Computed values

La$_{2}$OSBr$_{2}$ (space group Pmc2$_{1}$, no. 26) by r2SCAN+rVV10 shifted to the HSE06 gap -> refractive index extrapolated to infinite wavelength 2.12, electronic part of the relative permittivity (ε$_{el}$) 4.49, refractive index at a wavelength of 589 nm 2.19, long-wavelength Δn 0.068, birefringence at 589 nm 0.075, Abbe coefficient 22
LuBiV$_{2}$O$_{8}$ (space group I$\bar{4}$m2, no. 119) by r2SCAN shifted to the HSE06 gap -> refractive index extrapolated to infinite wavelength 2.19, electronic part of the relative permittivity (ε$_{el}$) 4.81, refractive index at a wavelength of 589 nm 2.27, long-wavelength Δn 0.193, birefringence at 589 nm 0.217, Abbe coefficient 21